Calculated properties

Calculations on CH3NH2 adsorbed on the Al/Ir-terminated IrAl(110) surface with rev-vdW-DF2 yield a shortest bond from adsorbate N to surface Ir of 2.21 Å, a C-H bond length within the adsorbate of 1.10 Å, a C-N bond length within the adsorbate of 1.48 Å and a N-H bond length within the adsorbate of 1.03 Å. Calculations on the reaction O-H* + O-HfBr3* → (O)2HfBr2* + HBr (later ligand exchange; following O-H* + HfBr4 → O-HfBr3* + HBr; the grafted Hf is bonded to two O and one OH of the surface) on hydroxylated m-HfO2(-111) (2.3 terminal OH nm⁻², 2.3 bridging OH nm⁻²) (surface cell area 1.31 nm²) with transition-state theory on ωB97M-V//r2SCAN+rVV10 (remark: r2SCAN+rVV10 missed its lab check on barriers; a lower path may exist; other bonds change too; the products lie above the transition state; the saddle may be that of another motion) yield a log10 of the rate constant of crossing the barrier in s⁻¹ (100 °C) of -14.3, a log10 of the rate constant of crossing the barrier in s⁻¹ (200 °C) of -8.5, a log10 of the rate constant of crossing the barrier in s⁻¹ (300 °C) of -4.6 and a log10 of the rate constant of crossing the barrier in s⁻¹ (400 °C) of -2.0. Calculations on Sc-doped wurtzite GaN with Sc on 33.3% of cation sites ((0001) layer biaxially strained by -2%, one Ga32Sc16N48 quasirandom cell, no configurational averaging) with r2SCAN+rVV10 yield a volume per cation site of 23.97 Å³, a c/a ratio of 1.638, a mean internal parameter u of 0.3776 and a mean in-plane stress (positive if tensile) of -6.3 GPa. With PBE0-D3(BJ)//ωB97X-D3(BJ), we obtain for gaseous GaCl2(NEtMe) (name: dichloro(ethylmethylamido)gallium) (remark: not checked against measurements) an adiabatic ionization energy of 8.11 eV, an adiabatic electron affinity of 1.21 eV and an anion vertical detachment energy of 2.29 eV.